Computed values

formula	case	method	remark	result
the gas-phase reaction Cu(hfac)(NMe3) → Cu(hfac) + NMe3	hfac: hexafluoroacetylacetonato	r2SCAN-D4//PBE0-D3(BJ)	this method missed its lab check	ΔH_diss(298 K) of the bond 159.2 kJ/mol
gas-phase DI channel e⁻ + TaCl2Br → 2e⁻ + TaCl2⁺ + Br	-	PBE0-D3(BJ)//ωB97X-D3(BJ)	not checked against measurements; a ground state's spin is unsure	thermodynamic energy threshold E_thr at 0 K 11.82 eV